{"compound": "overall reaction Ti(CH3CH(CH3)O)4(g) + 4 SiH3Cl(g) → TiSi2(s) + 4 CH3C(CH3)O(g) + 2 SiCl2(g) + 8 H2(g)", "method": "optB88-vdW//rev-vdW-DF2", "remark": "this method missed its lab check, putting depositions too far uphill", "electronic reaction energy [eV]": 8.40, "reaction free energy with each gas at 1 bar (200 °C) [eV]": 1.50, "reaction free energy with each gas at 1 bar (300 °C) [eV]": 0.28, "reaction free energy with each gas at 1 bar (400 °C) [eV]": -0.96}
{"compound": "reaction Rh(hfac)(CO)2(g) + 5/2 H2(g) + 5 O2(g) → Rh(s) + 7 CO2(g) + 6 HF(g)", "system": "hfac: hexafluoroacetylacetonate", "method": "r2SCAN+rVV10//rev-vdW-DF2", "remark": "this method missed its lab check, putting depositions too far uphill", "electronic reaction energy [eV]": -23.98, "reaction free energy with each gas at 1 bar (200 °C) [eV]": -26.72, "reaction free energy with each gas at 1 bar (300 °C) [eV]": -27.35, "reaction free energy with each gas at 1 bar (400 °C) [eV]": -27.99}
{"compound": "reaction ZrBr4(g) + 4 SiH2Cl2(g) → ZrSi2(s) + 2 SiCl2(g) + 4 HBr(g) + 4 HCl(g)", "method": "RPBE//rev-vdW-DF2", "remark": "this method missed its lab check, putting depositions too far uphill", "electronic reaction energy [eV]": 9.17, "reaction free energy with each gas at 1 bar (200 °C) [eV]": 5.82, "reaction free energy with each gas at 1 bar (300 °C) [eV]": 5.18, "reaction free energy with each gas at 1 bar (400 °C) [eV]": 4.55}
{"compound": "reaction Ir(EtCp)(chd)(g) + 39/4 O2(g) → Ir(s) + C6H6(g) + 7 CO2(g) + 11/2 H2O(g)", "system": "chd: 1,3-cyclohexadiene", "method": "r2SCAN+rVV10//rev-vdW-DF2", "remark": "this method missed its lab check, putting depositions too far uphill", "electronic reaction energy [eV]": -40.79, "reaction free energy with each gas at 1 bar (200 °C) [eV]": -42.37, "reaction free energy with each gas at 1 bar (300 °C) [eV]": -42.74, "reaction free energy with each gas at 1 bar (400 °C) [eV]": -43.11}
{"compound": "reaction 2 CoSi2(s) + CoH(PF3)4(g) → 2 CoP2(s) + CoSi(s) + 3 SiF4(g) + 1/2 H2(g)", "method": "r2SCAN+rVV10//rev-vdW-DF2", "remark": "this method missed its lab check, putting depositions too far uphill", "electronic reaction energy [eV]": -9.91, "reaction free energy with each gas at 1 bar (200 °C) [eV]": -11.46, "reaction free energy with each gas at 1 bar (300 °C) [eV]": -11.75, "reaction free energy with each gas at 1 bar (400 °C) [eV]": -12.03}
{"compound": "reaction of 5 MoO2Cl2, 3 SiCl4 and 21 H2, all gaseous, to give solid Mo5Si3 plus 22 HCl and 10 H2O in the gas phase", "method": "r2SCAN+rVV10//rev-vdW-DF2", "remark": "this method missed its lab check, putting depositions too far uphill", "electronic reaction energy [eV]": 7.73, "reaction free energy with each gas at 1 bar (200 °C) [eV]": 6.45, "reaction free energy with each gas at 1 bar (300 °C) [eV]": 5.80, "reaction free energy with each gas at 1 bar (400 °C) [eV]": 5.18}
{"compound": "reaction 6 HfN(s) + (CH3)2NNH2(g) → 2 Hf3N4(s) + 2 CH4(g)", "method": "r2SCAN+rVV10//rev-vdW-DF2", "remark": "not checked against measurements", "electronic reaction energy [eV]": -4.45, "reaction free energy with each gas at 1 bar (200 °C) [eV]": -5.06, "reaction free energy with each gas at 1 bar (300 °C) [eV]": -5.15, "reaction free energy with each gas at 1 bar (400 °C) [eV]": -5.24}
{"compound": "reaction Cu(hfac)(vtms)(g) + [AlCl3]2(g) + 2 H2(g) → CuAl(s) + Al(hfac)Cl2(g) + vtms(g) + 4 HCl(g)", "system": "hfac: hexafluoroacetylacetonate, vtms: vinyltrimethylsilane, SiC5H12", "method": "rev-vdW-DF2", "remark": "this method missed its lab check, putting depositions too far uphill", "electronic reaction energy [eV]": 2.84, "reaction free energy with each gas at 1 bar (200 °C) [eV]": 1.29, "reaction free energy with each gas at 1 bar (300 °C) [eV]": 0.98, "reaction free energy with each gas at 1 bar (400 °C) [eV]": 0.67}
{"compound": "the reaction Ni(acac)2(g) + CH3OH(g) → Ni(s) + 2 Hacac(g) + HCHO(g)", "system": "Hacac: acetylacetone (enol), acac: acetylacetonate", "method": "rev-vdW-DF2", "remark": "this method missed its lab check, putting depositions too far uphill", "electronic reaction energy [eV]": 0.61, "reaction free energy with each gas at 1 bar (200 °C) [eV]": -0.41, "reaction free energy with each gas at 1 bar (300 °C) [eV]": -0.58, "reaction free energy with each gas at 1 bar (400 °C) [eV]": -0.76}
{"compound": "reaction TiBr4(g) + 2 (CH3)3CNH2(g) → TiN(s) + CH3C(CH2)CH3(g) + CH3C(CH3)NH(g) + 4 HBr(g) + CH3(g)", "method": "r2SCAN+rVV10//rev-vdW-DF2", "remark": "this method missed its lab check, putting depositions too far uphill", "electronic reaction energy [eV]": 5.80, "reaction free energy with each gas at 1 bar (200 °C) [eV]": 2.27, "reaction free energy with each gas at 1 bar (300 °C) [eV]": 1.69, "reaction free energy with each gas at 1 bar (400 °C) [eV]": 1.11}
{"compound": "the reaction CoCp(CO)2(g) + 4 SiH3Cl(g) → CoSi2(s) + CpH(g) + 2 SiCl2(g) + 2 CO(g) + 11/2 H2(g)", "method": "r2SCAN+rVV10//rev-vdW-DF2", "remark": "this method missed its lab check, putting depositions too far uphill", "electronic reaction energy [eV]": 3.39, "reaction free energy with each gas at 1 bar (200 °C) [eV]": -0.18, "reaction free energy with each gas at 1 bar (300 °C) [eV]": -0.85, "reaction free energy with each gas at 1 bar (400 °C) [eV]": -1.53}
{"compound": "reaction Cu(hfac)2(g) + 11 H2O2(g) → Cu(s) + 10 CO2(g) + 6 H2O(g) + 12 HF(g)", "system": "hfac: hexafluoroacetylacetonate", "method": "rev-vdW-DF2", "remark": "this method missed its lab check, putting depositions too far uphill", "electronic reaction energy [eV]": -38.56, "reaction free energy with each gas at 1 bar (200 °C) [eV]": -50.04, "reaction free energy with each gas at 1 bar (300 °C) [eV]": -52.27, "reaction free energy with each gas at 1 bar (400 °C) [eV]": -54.49}
{"compound": "overall reaction WOCl4(g) + CO(g) = W(s) + CO2(g) + 2Cl2(g)", "method": "RPBE//rev-vdW-DF2", "remark": "this method missed its lab check, putting depositions too far uphill", "electronic reaction energy [eV]": 4.14, "reaction free energy with each gas at 1 bar (200 °C) [eV]": 3.67, "reaction free energy with each gas at 1 bar (300 °C) [eV]": 3.57, "reaction free energy with each gas at 1 bar (400 °C) [eV]": 3.47}
{"compound": "reaction Pt(acac)2(g) + 19/2 O2(g) → Pt(s) + 6 CO2(g) + 4 CO(g) + 7 H2O(g)", "system": "acac: acetylacetonate", "method": "rev-vdW-DF2", "remark": "this method missed its lab check, putting depositions too far uphill", "electronic reaction energy [eV]": -35.43, "reaction free energy with each gas at 1 bar (200 °C) [eV]": -40.14, "reaction free energy with each gas at 1 bar (300 °C) [eV]": -41.09, "reaction free energy with each gas at 1 bar (400 °C) [eV]": -42.03}